Q: What does RPBE//rev-vdW-DF2 give for the reaction Cu(P(CH3)3)Cp(g) + 2 [AlH(CH3)2]2(g) → CuAl(s) + Al(CH3)2Cp(g) + 2 Al(CH3)3(g) + P(CH3)3(g) + 2 H2(g) (remark: this method missed its lab check, putting depositions too far uphill)?
A: The electronic reaction energy is 0.19 eV, the reaction free energy with each gas at 1 bar (200 °C) is -1.94 eV, the reaction free energy with each gas at 1 bar (300 °C) is -2.34 eV and the reaction free energy with each gas at 1 bar (400 °C) is -2.74 eV.

Task: estimate the r2SCAN+rVV10 result for the reaction O-H* + SnMe(NMe2)3 → O-SnMe(NMe2)2* + HNMe2 (first ligand exchange) on OH-terminated α-cristobalite SiO2(101) with 4.9 OH nm⁻² as single silanols (cell area 1.63 nm²) (remark: so low a frequency is only rough).
Answer: lower bound on the transition state's imaginary frequency 41 cm-1

Task: estimate the DFT-r2SCAN result for an O atom (bonded to 1 Ga and 3 Zn; 3.27 Å from the defect) at an O vacancy (charge +2; the missing O was bonded to 2 Ga and 1 Zn; nearest metals Zn at 2.0 Å, Ga at 2.2 Å, Ga at 2.9 Å, Zn at 3.3 Å and Ga at 3.5 Å) in amorphous Ga-Zn-O with Ga:Zn = 1:1 (remark: such values missed their lab check; a learned potential made the glass).
Answer: quadrupole coupling C_Q of ¹⁷O -2.96 MHz and field-gradient asymmetry η 0.88

Task: estimate the RPBE//r2SCAN+rVV10 result for the reaction HBr(g) → HBr(surface, split or whole) on bare ZrO2(001) (monoclinic, rearranged, 5.6 HBr adsorbed per nm²) (1.07 nm² supercell) (remark: not checked against measurements; a rebuilt layer, which a real surface needn't reach).
Answer: mean reaction energy (from zero up to this coverage) -0.60 eV and mean reaction energy (from 2.8 per nm² up to this coverage) -0.05 eV